{"compound": "CoRuGeSi", "space_group": "Pmn21", "method": "SevenNet-0 (machine-learned potential)", "ΔEf [eV per atom]": -0.42}
{"compound": "HfTaC2", "space_group": "R-3m", "method": "GGA-PBEsol", "remark": "doubtful: it includes the strain energy of another functional's geometry", "ΔEf [eV per atom]": -0.87}
{"compound": "FeSi", "space_group": "Fm-3m", "method": "GGA-PBEsol", "remark": "not the ground state", "ΔEf [eV per atom]": 0.21, "measured": "FeSi (P213): formation enthalpy -19.2 kcal/mol, or -0.416 eV/atom (298 K, listed as formation energy)"}
{"compound": "VMoO5", "space_group": "I4mm", "method": "GGA-PBEsol", "ΔEf [eV per atom]": -2.00}
{"compound": "Ho3Ni6Al2", "space_group": "Im-3m", "method": "GGA-PBE", "ΔEf [eV per atom]": -0.58}
{"compound": "LuFe2", "space_group": "Fd-3m", "method": "GGA-PBEsol", "ΔEf [eV per atom]": -0.19}
{"compound": "In2AlGaS6", "space_group": "R3", "method": "r²SCAN", "remark": "doubtful: it includes the strain energy of another functional's geometry", "ΔEf [eV per atom]": -0.81}
{"compound": "WReS2Se2", "space_group": "P-6m2", "method": "PBE+D3(BJ)", "ΔEf [eV per atom]": -0.46}
{"compound": "ScSb3Se4Te2", "space_group": "R3m", "method": "LDA", "remark": "doubtful: it includes the strain energy of another functional's geometry", "ΔEf [eV per atom]": -0.59}
{"compound": "MgZrO3", "space_group": "P4mm", "method": "LDA", "remark": "doubtful", "ΔEf [eV per atom]": -3.15}
{"compound": "TiPd2Zn", "space_group": "Fm-3m", "method": "GGA-PBEsol", "ΔEf [eV per atom]": -0.59}
{"compound": "Fe3Co2Ni", "space_group": "P4/mmm", "method": "GGA-PBE", "ΔEf [eV per atom]": -0.02}
{"compound": "VIn3O6", "space_group": "R3", "method": "GGA-PBEsol", "ΔEf [eV per atom]": -1.77}
{"compound": "Sr4Al2PN", "space_group": "Amm2", "method": "LDA", "remark": "doubtful: it includes the strain energy of another functional's geometry", "ΔEf [eV per atom]": -0.58}
{"compound": "FePtNi2", "space_group": "Pmm2", "method": "SevenNet-0 (machine-learned potential)", "ΔEf [eV per atom]": -0.06}
{"compound": "Rb2CdSeSO6", "space_group": "R-3m", "method": "LAK", "remark": "doubtful: it includes the strain energy of another functional's geometry", "ΔEf [eV per atom]": -1.65}
{"compound": "NbWO4", "space_group": "P-3m1", "method": "rev-vdW-DF2", "ΔEf [eV per atom]": -2.23}
{"compound": "Pb4SeTe3", "space_group": "R3m", "method": "PET-OMAD-S (machine-learned potential)", "ΔEf [eV per atom]": -0.19}
{"compound": "Ni3Fe", "space_group": "I4/mmm", "method": "r²SCAN", "remark": "doubtful: it includes the strain energy of another functional's geometry", "ΔEf [eV per atom]": -0.09}
{"compound": "FeCoNi", "space_group": "P3m1", "method": "LDA", "remark": "doubtful: it includes the strain energy of another functional's geometry", "ΔEf [eV per atom]": 0.05}
{"compound": "SnGeBi2Te5", "space_group": "R3m", "method": "r²SCAN", "remark": "doubtful: it includes the strain energy of another functional's geometry", "ΔEf [eV per atom]": -0.19}
{"compound": "ordered AlSe0.5S0.5", "space_group": "P3m1", "method": "PBE+D3(BJ)", "ΔEf [eV per atom]": -0.78}
{"compound": "CoTiAl2", "space_group": "P4/mmm", "method": "GGA-PBE", "ΔEf [eV per atom]": -0.49}
{"compound": "MgVO3", "space_group": "Cmcm", "method": "WC", "remark": "doubtful: it includes the strain energy of another functional's geometry", "ΔEf [eV per atom]": -2.58}
{"compound": "RuCoNi2Ge4", "space_group": "Pm", "method": "optB86b-vdW", "remark": "doubtful: it includes the strain energy of another functional's geometry", "ΔEf [eV per atom]": -0.27}
{"compound": "HfCrCN", "space_group": "R3m", "method": "GGA-PBE", "ΔEf [eV per atom]": -0.73}
{"compound": "RuNiSi4", "space_group": "R-3m", "method": "GGA-PBEsol", "ΔEf [eV per atom]": -0.41}
{"compound": "Ni2NBr", "space_group": "P3m1", "method": "r²SCAN", "remark": "doubtful: it includes the strain energy of another functional's geometry", "ΔEf [eV per atom]": 0.20}
{"compound": "TiNb5N6", "space_group": "R32", "method": "PW91", "remark": "doubtful: it includes the strain energy of another functional's geometry", "ΔEf [eV per atom]": -1.46}
{"compound": "ordered Na0.75Li0.25FeSe2", "space_group": "P1", "method": "GGA-PBE", "ΔEf [eV per atom]": -0.57}
{"compound": "Ge5Si7", "space_group": "P3m1", "method": "PET-OMAD-S (machine-learned potential)", "ΔEf [eV per atom]": 0.01}
{"compound": "BaMn2Ge2O8", "space_group": "P-1", "method": "PBE+U", "ΔEf [eV per atom]": -2.26}